Calculated properties

[MACE-MPA-0 (machine-learned potential)] Nb2VZr [Imm2]: mixing energy relative to VNb and ZrNb in the Fd-3m structure = 19.43 meV atom⁻¹